When copper aluminum dioxide in No. 160 is calculated with DFT (LDA), the formation energy from the elements is -1.9 eV per atom. We ran DFT-PBE on Ti4Ni7Ge6 in No. 229 (remark: doubtful: it includes the strain energy of another functional's geometry) and found that its formation energy from the elements is -0.5 eV per atom. When CoNiCuAl3 in No. 63 is calculated with WC (remark: doubtful: it includes the strain energy of another functional's geometry), the formation energy from the elements is -0.3 eV per atom. We ran DFT-PBE on Fe4CoNi in No. 6 (remark: doubtful: it includes the strain energy of another functional's geometry) and found that its formation energy from the elements is 0.0 eV per atom. When HoMn3Sn2 in P-62m is calculated with DFT-PBE, the formation energy from the elements is 0.0 eV per atom. We ran DFT-r2SCAN on Co3Te4 in No. 227 (remark: doubtful: it includes the strain energy of another functional's geometry) and found that its formation energy from the elements is -0.1 eV per atom. When In5GaP5Sb in No. 156 is calculated with DFT-PBEsol, the formation energy from the elements is -0.2 eV per atom. We ran r2SCAN+rVV10 on VGeSi in No. 22 and found that its formation energy from the elements is -0.3 eV per atom. When Ga3PNSb in No. 8 is calculated with MACE-MPA-0 (machine-learned potential), the formation energy from the elements is -0.2 eV per atom. When GaAl2BN4 in P3m1 is calculated with DFT-PBE, the formation energy from the elements is -0.9 eV per atom. When indium monoarsenide is calculated with DFT-PBEsol, the formation energy from the elements is -0.2 eV per atom. In experiments on InAs (F-43m), the formation enthalpy is -58.6 kJ/mol (298 K). When HfZr2SnS8 in I-4 is calculated with DFT (LDA) (remark: doubtful: it includes the strain energy of another functional's geometry), the formation energy from the elements is -1.4 eV per atom. We ran TPSS on Ge3Si3P8 in No. 6 (remark: doubtful: it includes the strain energy of another functional's geometry) and found that its formation energy from the elements is 0.1 eV per atom. When NbW3 in Ama2 is calculated with r2SCAN+rVV10, the formation energy from the elements is 0.1 eV per atom. We ran PBE+U on CsNi2As6O18 in No. 8 and found that its formation energy from the elements is -1.6 eV per atom. When AuBiO2 in No. 99 is calculated with MACE-MPA-0 (machine-learned potential) (remark: doubtful: it includes the strain energy of another functional's geometry), the formation energy from the elements is -0.4 eV per atom. When NbTi3Ge4 in No. 47 is calculated with RPBE (remark: doubtful: it includes the strain energy of another functional's geometry), the formation energy from the elements is -0.4 eV per atom. We ran PBE+U on Ba4CrRe2O12 in No. 166 and found that its formation energy from the elements is -2.7 eV per atom. We ran DFT-PBE on Ag5In3Bi4 in No. 25 (remark: doubtful: it relaxed to a cell whose proportions differ from the given one's by over 8%) and found that its formation energy from the elements is 0.1 eV per atom. When hexagonal cadmium monosulfide is calculated with r2SCAN+rVV10, the formation energy from the elements is -0.8 eV per atom. When it is measured, the formation enthalpy is -162 kJ/mol (α (hexagonal), 298 K). When MgZn4O5 in No. 160 is calculated with DFT-r2SCAN (remark: doubtful: it includes the strain energy of another functional's geometry), the formation energy from the elements is -1.9 eV per atom. We ran PBE+U on Ca3Fe2TiO8 in P21 and found that its formation energy from the elements is -2.9 eV per atom. We ran DFT-PBE on TaWRu2 in Pmmm and found that its formation energy from the elements is -0.1 eV per atom. We ran SCAN on Zr2HfCN2 in I4/mmm (remark: doubtful: it includes the strain energy of another functional's geometry) and found that its formation energy from the elements is -1.7 eV per atom. We ran DFT-r2SCAN on TaWSSe3 in No. 156 (remark: doubtful: it includes the strain energy of another functional's geometry) and found that its formation energy from the elements is -0.8 eV per atom. We ran SevenNet-0 (machine-learned potential) on PtIn4 in No. 229 and found that its formation energy from the elements is -0.2 eV per atom. When ScSbSe2Te in No. 10 is calculated with rev-vdW-DF2, the formation energy from the elements is -0.8 eV per atom. When Mg3In3Si2 in No. 6 is calculated with PET-MAD-S 1.6 (machine-learned potential), the formation energy from the elements is 0.1 eV per atom. We ran DFT-PBEsol on TiVMnNi in P4mm and found that its formation energy from the elements is -0.3 eV per atom. When Li2MgPb in No. 194 is calculated with DFT-PBE, the formation energy from the elements is -0.2 eV per atom. We ran PET-OMat-S (machine-learned potential) on hexagonal trisodium phosphide and found that its formation energy from the elements is -0.4 eV per atom. Experimentally, it has a formation enthalpy of -32 kcal/mol (Na3As type). We ran MACE-MPA-0 (machine-learned potential) on Pb3HfTi2O9 in No. 99 and found that its formation energy from the elements is -2.5 eV per atom.